Simulation summary

transition-state theory on r2SCAN+rVV10 predicts that a Pd monomer at a close-packed step on Cu(100) (remark: this method missed its lab check on barriers) has a rate per path of hopping along the step's foot (25 °C) of 810000 s⁻¹, a rate per path of hopping along the step's foot (100 °C) of 1.7e+07 s⁻¹, a rate per path of hopping along the step's foot (250 °C) of 5.4e+08 s⁻¹ and a rate per path of hopping along the step's foot (400 °C) of 3.7e+09 s⁻¹.